B1WC run on tetragonal Ba3ZnN2O [P4/mmm, no. 123] finished: calculated bandgap energy = 1.37 eV
SevenNet-0 (machine-learned potential) run on rhombohedral CrNiCo4Al2 [R-3m, no. 166] finished: elastic stiffness constant C44 = 50.41 GPa, isotropic Poisson ratio (VRH) = 0.356, longitudinal sound velocity vl (polycrystalline) = 5.885 km s⁻¹, isotropic aggregate VS = 2.781 km s⁻¹, Debye temperature from elastic constants = 414.3 K